r2SCAN predicts that Fe5Ge2 (P63cm) has an electrons per atom (filled shells, Fe 3d) of 6.8, a band centre from the Fermi level (filled shells, Fe 3d) of -2.83 eV, an electrons per atom (filled shells, Ge 4s) of 1.5, a band centre from the Fermi level (filled shells, Ge 4s) of -9.87 eV, an electrons per atom (filled shells, Ge 4p) of 3.3 and a band centre from the Fermi level (filled shells, Ge 4p) of -4.36 eV. r2SCAN+U+rVV10 gives NiLiCl₄ (P1̄, triclinic) an electrons per atom (filled shells, Ni 3d) of 8.2, a band centre from the valence band top (filled shells, Ni 3d) of -3.40 eV, an electrons per atom (filled shells, Cl 3p) of 5.5 and a band centre from the valence band top (filled shells, Cl 3p) of -1.86 eV. r2SCAN+rVV10 predicts that C₁₅H₁₃ClN₂O₂ (Cc, monoclinic) has an electrons per atom (filled shells, C 2p) of 2.7, a band centre from the valence band top (filled shells, C 2p) of -5.12 eV, an electrons per atom (filled shells, H 1s) of 0.6, a band centre from the valence band top (filled shells, H 1s) of -6.05 eV, an electrons per atom (filled shells, O 2p) of 4.7 and a band centre from the valence band top (filled shells, O 2p) of -4.43 eV. r2SCAN gives SnLaF₅ (C2/c, monoclinic) an electrons per atom (filled shells, La 5d) of 0.9, a band centre from the valence band top (filled shells, La 5d) of -4.07 eV, an electrons per atom (filled shells, La 4f) of 0.2, a band centre from the valence band top (filled shells, La 4f) of -3.39 eV, an electrons per atom (filled shells, Sn 5s) of 1.7 and a band centre from the valence band top (filled shells, Sn 5s) of -2.82 eV. r2SCAN predicts that Ga₂RuSc₅ (Pbam, orthorhombic) has an electrons per atom (filled shells, Ga 4p) of 2.7 and a band centre from the Fermi level (filled shells, Ga 4p) of -1.99 eV. r2SCAN gives Sn₄Au₃Ba₂Ge (P4̄m2, tetragonal) an electrons per atom (filled shells, Sn 5p) of 3.0, a band centre from the Fermi level (filled shells, Sn 5p) of -2.95 eV, an electrons per atom (filled shells, Ge 4s) of 1.6, a band centre from the Fermi level (filled shells, Ge 4s) of -8.34 eV, an electrons per atom (filled shells, Ge 4p) of 2.9 and a band centre from the Fermi level (filled shells, Ge 4p) of -3.39 eV. r2SCAN gives Rb₂ClF₆ (I4/mmm, tetragonal) an electrons per atom (filled shells, Rb 4p) of 6.0, a band centre from the valence band top (filled shells, Rb 4p) of -7.66 eV, an electrons per atom (filled shells, Cl 3p) of 3.1, a band centre from the valence band top (filled shells, Cl 3p) of -6.34 eV, an electrons per atom (filled shells, F 2p) of 5.5 and a band centre from the valence band top (filled shells, F 2p) of -2.53 eV. r2SCAN predicts that Al₃Cu₂FeZrSc₂ (Amm2, orthorhombic) has an electrons per atom (filled shells, Sc 3d) of 1.8, a band centre from the Fermi level (filled shells, Sc 3d) of -1.70 eV, an electrons per atom (filled shells, Zr 4d) of 3.2, a band centre from the Fermi level (filled shells, Zr 4d) of -1.72 eV, an electrons per atom (filled shells, Fe 3d) of 6.8 and a band centre from the Fermi level (filled shells, Fe 3d) of -2.15 eV.